Simulation summary

With HSE06 on r2SCAN+rVV10 geometries, we obtain for an isolated TiO₂(112) slab of 4 cation layers cleaved from bulk anatase (I41/amd) (bare surfaces) (remark: not checked against measurements) a surface energy (mean of both faces) of 0.9 J/m² and a magnitude of the difference between its faces' vacuum levels of 0.00 eV.